Computed values

* hafnium oxide (HfO2) in P4_2/nmc: PW91 (remark: doubtful: it includes the strain energy of another functional's geometry) ΔE vs. fluorite phase -34.87 meV/atom